DFT results

| crystal | space group | theory | me* [m_0] |
|---|---|---|---|
| gadolinium rhodium hydride (GdRhH6) | R-3m | HSE06 | 0.48 |